Simulation summary

| compound | system | functional | remark | d(C_ads–Rh_surf), shortest [Å] | d(O_ads–Rh_surf), shortest [Å] | d_C–H of the adsorbed species [Å] | d_C–O of the adsorbed species [Å] |
|---|---|---|---|---|---|---|---|
| HCO on O/Rh(111) at an O precoverage of 7.9 atoms/nm² | surface cell area 1.01 nm² | rev-vdW-DF2 | the layer rearranges into a higher form than its reference, and a lower one may exist; the search may have missed a lower arrangement of the layer | 1.94 | 2.17 | 1.11 | 1.24 |